Simulation summary

Pm-3m TiRu(110) on P21/c SrBiO3(10-1)
functional: r²SCAN+rVV10 with HSE06 band edges
remark: this method failed a lab check: a barrier's change between two metals on one substrate
n-type barrier height: -0.25 eV
p-type barrier height: 1.34 eV

ZrGa2/β-Ga2O3 (001) interface
functional: r²SCAN with HSE06 band edges
remark: this method failed its lab check
n-type barrier height: -0.03 eV
p-type barrier height: 4.21 eV

niobium iron antimonide (100) [F-43m] contacted by molybdenum mononitride (10-10) [P63mc]
functional: r²SCAN+rVV10 with HSE06 band edges
remark: this method failed a lab check: a barrier's change between two metals on one substrate
n-type barrier height: 0.72 eV
p-type barrier height: 0.53 eV

ScPt/β-Ga2O3 (001) interface
functional: r²SCAN with HSE06 band edges
remark: this method failed its lab check
n-type barrier height: -0.02 eV
p-type barrier height: 4.21 eV

yttrium fluoride (111) [Pnma] contacted by niobium (110) [Im-3m]
functional: r²SCAN+rVV10 with HSE06 band edges
remark: this method failed a lab check: a barrier's change between two metals on one substrate
n-type barrier height: 3.29 eV
p-type barrier height: 7.02 eV

C49-TiSi2/F-terminated diamond (111) interface
functional: r²SCAN with HSE06 band edges
remark: this method failed its lab check
n-type barrier height: 1.20 eV
p-type barrier height: 4.09 eV

Ba4Ta2O9 (10-12) [P63/m] contacted by V8N (210) [P42/mnm]
functional: r²SCAN+rVV10 with HSE06 band edges
remark: this method failed a lab check: a barrier's change between two metals on one substrate
n-type barrier height: 1.72 eV
p-type barrier height: 3.88 eV

Sc3Si5/silicon (110) interface, with segregated Sb
functional: r²SCAN with HSE06 band edges
remark: this method failed its lab check
n-type barrier height: 0.29 eV
p-type barrier height: 0.83 eV